Formula	Symmetry	System	Functional	Remark	Result
pristine Pd(111)	-	Hf atom (bonded to 4 N, and to 2 Pd of the surface) of intact adsorbed Hf(NMe2)4, surface coverage 0.95 nm⁻²	r2SCAN ΔSCF on r2SCAN+rVV10 geometries	not checked against measurements; less sure for a transition metal in a compound	ΔBE Hf 4f7/2 + φ (ref. Hf bonded to 4 N in gaseous Hf(NMe2)4, φ of the adsorbate-free surface) 0.25 eV; initial-state part of the Hf 4f7/2 shift (relative to Hf bonded to 4 N in gaseous Hf(NMe2)4, after adding the adsorbate-free surface's work function) 2.31 eV; final-state (screening) part of the Hf 4f7/2 shift (relative to Hf bonded to 4 N in gaseous Hf(NMe2)4, after adding the adsorbate-free surface's work function) -2.06 eV
amorphous phase of In-Ga-Zn-O with 1:1:2 cation stoichiometry	-	O atom (neighbours Zn at 1.86 Å (which has 3 O), Ga at 1.87 Å (4 O), Ga at 1.89 Å (4 O); 3.33 Å from the defect) at an O vacancy (charge +2; the missing O was bonded to 2 In and 1 Ga; nearest metals In at 2.3 Å, In at 2.3 Å, Ga at 3.2 Å, Ga at 3.3 Å and Ga at 3.3 Å), spectral broadening 1 eV, measured ZnO peak used as the energy calibration standard	LAK with a full core hole on r2SCAN geometries	not checked against measurements; a learned potential made the glass; includes a lasting rearrangement of the glass	X-ray absorption cross-section σ at O K-edge peak 1 of 4 0.96 Mb; O K-edge XANES peak height (absolute cross section, 2nd of 4 peaks) 0.96 Mb; peak absorption cross section σ_peak at the oxygen K edge (3rd peak out of 4) 0.76 Mb; maximum cross-section of the 4th of 4 peaks in the O K-edge absorption spectrum 0.38 Mb
SiH3SiHSiH3 adsorbed on Si-terminated MnP-type RhSi(011) (axes b < a < c) precovered with 4.4 PF3 per nm²	-	supercell area of 1.58 nm²	r2SCAN+rVV10//rev-vdW-DF2	the same calculation in rev-vdW-DF2 missed its lab check on clean surfaces; an adsorbed state may be short-lived; an adsorbate has partly split	shift in adsorption energy vs. the clean surface (positive if weaker) 2.05 eV
4H-SiC	P63mc	Al on Si's site next to C on Si's site, 4H polytype, charge -1, on the Si site with 4 C at 1.88 to 1.89 Å	r2SCAN	-	Bader effective charge of an individual C atom at a distance of 1.0 Å from the defect center -2.02 e; Bader effective charge of an individual C atom at a distance of 1.5 Å from the defect center 0.09 e; C Bader charge averaged over 2 atoms located 2.3 Å from the center of the defect -2.02 e; C Bader charge averaged over 2 atoms located 2.5 Å from the center of the defect -2.79 e; Si Bader charge averaged over 4 atoms located 2.6 Å from the center of the defect 2.71 e; Bader effective charge of an individual C atom at a distance of 3.1 Å from the defect center -2.02 e
reaction of HF with Ge(OH)–OGeOH (model compound for GeO) that cleaves the Ge–O linkage in aqueous solution	-	3 additional explicit water molecules, 1 M etchant, associative pathway, not the lowest path found	ωB97M-V/SMD//B3LYP-D4	this method missed its lab check; rough, as a constrained structure stands in for a saddle	activation free energy at 25 °C (largest rise from the reactants or any earlier minimum) 32.4 kJ/mol
O diffusion along the coincidence interface of Ru(0001) with Ti-terminated TiN(111)	-	matched at 16:13 surface cells, rotated by 13.9°, TiN strained by 0.3% and 0.3%	RPBE	the same calculation in r2SCAN missed its lab check; an idealized interface	segregation energy relative to the most stable site in bulk Ru (negative = favourable) -3.43 eV
alpha-quartz SiO2	P3221	C on O's site next to interstitial Cu, net spin 1 μB at charge -2 and 0 μB at charge -3, in a metastable form at charge -2	HSE06	one charge is never the lowest (negative U); an unsure charge correction	mass-weighted atomic displacement between the relaxed -2 and -3 charge states 1.85 amu^½ Å; maximum ionic displacement between the -2 and -3 charge states 0.11 Å
hydroxylated monoclinic HfO2(-111) surface (2.3 terminal OH/nm², 2.3 bridging OH/nm²)	-	C atom (in C4H10O3P; bonded to 2 H and 2 C; one of 2 alike) of reacted BuPO3H2 (split into C4H10O3P (on Hf) and H (on O)), surface coverage 0.76 nm⁻²	HSE06 ΔSCF on r2SCAN+rVV10 geometries	not checked against measurements; other products may be lower	core-level C 1s binding-energy shift (relative to C bonded to 2 H and 2 C in gaseous BuPO3H2, a mean over 2 such atoms) -0.26 eV
bare (10-10)-oriented AlN substrate	-	etch step SF6(g) → 3 F (each on 1 Al) + SF3 (on 1 N) (SF6 breaking its S-F bond), cell area 0.93 nm²	rev-vdW-DF2//r2SCAN+rVV10	not checked against measurements	reactant adsorption energy (negative if bound) -0.31 eV; E_rxn (product minus isolated reactants) -5.61 eV
second saddle point on the path by which F⁻ cleaves the Sc–N bond of the ScN model compound ScF2(H2O)-NHSc(OH)2(H2O) in water	-	3 further explicit waters, etchant at 1 mol/L, a path on which the metal first binds the new group; at this point: Sc-N breaks and H transfer	B3LYP-D4/C-PCM	-	Sc–N(leaving group) distance 2.823 Å; imag. freq. (abs. value) 139 cm-1
clean monoclinic ZrO2(-111) slab	-	surface Zr atom (bonded to 5 O, and to C of the adsorbate; 1.0 Å below the adsorbate-free surface's top heavy atom) beside reacted CF2 (split into CF (on O and Zr) and F (on Zr)), surface coverage 0.75 nm⁻²	r2SCAN on r2SCAN+rVV10 geometries	other products may be lower	ground-state q_Bader(Zr) 2.58 e; final-state partial charge on Zr from Bader analysis, including the charge of the core hole 2.58 e
an intermediate of the gas-phase ligand exchange TiBr4 + TiCl4 → TiBr3Cl + TiBrCl3	-	singlet, with both the old and the new bonds	PBE0-D3(BJ)//ωB97X-D3(BJ)	not checked against measurements	enthalpy minus the summed enthalpies of the isolated reactants, all at 298 K 19.0 kJ/mol
β-Si3N4(0001) with 6.0 NH2/nm² and 6.0 NH/nm²	-	band of the rock of NH2 bonded to Si (one mode per cell) at the reacting site after the step N-H* + HfCl4 → N-HfCl3* + HCl, 1.5 nm² surface cell	r2SCAN+rVV10	not checked against measurements; the product may have lower forms; less sure, as it couples to atoms that were held	integrated IR absorption intensity per cell, polarised along the surface normal 1.4 km/mol
corundum (Al2O3)	-	complex of Y incorporated on the Al sublattice and Ca incorporated on the Al sublattice (Y_Al–Ca_Al), charge 0, spin 1/2, about C1 symmetry, nucleus: O with 3 Al at 1.87 to 1.98 Å and 1 Ca at 2.47 Å, with the most spin	r2SCAN on HSE06 geometries	-	C_Q(¹⁷O) -8.23 MHz; integrated spin magnetization in the atom's Voronoi volume 0.541 electrons
substrate-free ultrathin film of anatase-type TiO2 (parent space group I41/amd, (101) orientation, 6 cation layers)	-	p(2×1), clean surfaces, 2 Al on Ti sites plus 1 O vacancy per 39 Å², dopants one cation layer below the surface	LDA on r2SCAN+rVV10 geometries	not checked against measurements	solution energy (taking up corundum and giving off rutile TiO2) 0.922 eV per Al; doping-induced shift of the dopant-side vacuum level relative to the far-side vacuum level 0.11 eV
Ge dangling bond, two Ge and one Si backbonds, near the SiO2/Si0.25Ge0.75(001) interface with relaxed Si0.25Ge0.75	-	0.5 Å into the Si0.25Ge0.75 from interface 2, total charge 0, reaction: Ge-H + H′2 → Ge-H′ + HH′	HISS	one path at one site in one model; the same calculation in HSE06 missed its lab check	E_IS − [E(neutral passivated site) + E(H2, gas)] 0.04 eV; TS energy vs. isolated neutral passivated site + H2(g) 3.22 eV; FS energy vs. lone neutral passivated center and H2(g) 0.70 eV
O diffusion along the coincidence interface of Ir(111) with N-terminated wurtzite AlN(000-1)	-	4:3 lattice match, 30° rotation, strains of 1% and 1% in AlN	RPBE	the same calculation in r2SCAN missed its lab check; an idealized interface; metastable, as the host can rebuild around the defect	interstitial oxygen energy relative to the most stable oxygen state there 0.00 eV
threefold-coordinated Si atom (O_3≡Si•) near the interface of SiO2 on Si(001) (model 4)	-	3.3 Å into the amorphous SiO2 from interface 1, total charge 0, reaction: Si• + HF → Si-F + H	LC-ωPBE	one path at one site in one model; the released atom ends up bonded, not free; the reactants have a lower arrangement; not checked against measurements	activation barrier in the forward direction 1.12 eV
Al(CH2CHCH2)I* → AlI* + CH2CHCH2* on Al-terminated Ni2Al3(10-11)	-	-	RPBE//rev-vdW-DF2	this method puts whole depositions too far uphill	reaction energy for separately adsorbed reactants and products -0.54 eV
c-boron monoarsenide	-	copper at the boron position, spin magnetic moments of 2 and 1 μB in charge states 0 and -1, respectively	HSE06	the spin is unsure	E(0/-) - E_VBM 0.43 eV; E_CBM - E(0/-) 1.40 eV
rutile SnO2	-	Ag incorporated on the Sn sublattice (Ag_Sn), total spin moment of 1 μB in the 0 charge state and 2 μB in the -1 charge state	HISS	such barriers missed their lab check, and real ones can be far lower	electron capture barrier E_b (classical, CCD, initial charge state q = 0) 0.38 eV; Marcus barrier for electron capture in charge state 0 0.51 eV; E_b (Marcus), hole capture, q = -1 0.15 eV
reaction of adsorbed Mo(NH2)I2 with adsorbed H to produce adsorbed Mo(NH2)I and HI on the Mo/N-terminated (001) surface of β-Mo2N	-	-	r2SCAN+rVV10//rev-vdW-DF2	the same calculation in rev-vdW-DF2 missed its lab check; the program warned about an electronic state; no saddle, and the path may rise further; the top lies below the separated reactants or products	E_a along the proposed path (from separately adsorbed reactants) 1.99 eV
solid Nb2(C3H9NSi)2(NMe2)6 (C3H9NSi has SMILES C[Si](C)(C)[N-2])	-	molecular crystal, space group P-1, 6 formula units per primitive cell, hypothetical packing copied from the Ta analogue	rev-vdW-DF2	-	mean distance between bonded niobium and nitrogen atoms 2.043 Å; mean bridged Nb–Nb separation 3.172 Å; nearest H–H distance between neighbouring molecules 2.10 Å; shortest intermolecular C···H distance 2.75 Å; nearest C–C distance between neighbouring molecules 3.33 Å
TaSi2	P6222	Ir incorporated on the Ta sublattice (Ir_Ta), chemical potentials bounded by the elemental phases or spontaneous vacancy formation, competing compounds not considered	optB86b-vdW on r2SCAN geometries	not checked against measurements	Ir impurity formation energy in the Ta-rich limit, referenced to bulk Ir 1.29 eV; Ir impurity formation energy in the Si-rich limit, referenced to bulk Ir -0.08 eV